crystal & system & functional & remark & result \\
\hline
unsupported 8-cation-layer (010) slab cleaved from ferroelectric o-ZrO$_{2}$ (Pca21) & polar along c, both faces bare & r2SCAN+rVV10 & not checked against measurements; the k-mesh can miss a band edge & E$_{vac}$ − E$_{CBM}$(bulk) averaged over both faces 3.22 eV \\
a free-standing (001) film of 8 cation layers cut from tetragonal (P42/nmc) HfO2 & indexed on a 3.6 × 3.6 × 5.2 Å cell, bare & HSE06 on r2SCAN+rVV10 geometries & not checked against measurements; the k-mesh can miss a band edge & E$_{vac}$ − E$_{CBM}$(bulk) averaged over both faces 2.84 eV \\
free-standing (111) slab of monoclinic (P21/c) Hf$_{0.5}$Zr$_{0.5}$O$_{2}$ with 3 cation layers & Hf and Zr planes interleaved one by one, at the film's relaxed in-plane lattice constants, as-cut reference areas, both faces bare & one-shot HSE06 on r2SCAN+rVV10 orbitals and geometries & not checked against measurements; the k-mesh can miss a band edge & E$_{vac}$ − E$_{CBM}$(bulk) averaged over both faces 2.58 eV \\
a free-standing (112) film of 6 cation layers cut from anatase (I41/amd) TiO2 & with 1 × (O replaced by NH) on each face per 29 Å² cell & one-shot HSE06 on r2SCAN+rVV10 orbitals and geometries & not checked against measurements; sensitive to the arrangement of H; one-shot gaps come out too wide in this compound; the k-mesh can miss a band edge & electron affinity E$_{vac}$ − E$_{C}$ (avg. of both sides) 3.65 eV; calculated band gap (counting any surface states) 3.47 eV \\